Calculated properties

orthorhombic Bi₂WO₆ in Pca2₁ by HSE06 => computed minimum direct band gap 3.37 eV, computed band gap including spin-orbit coupling 3.35 eV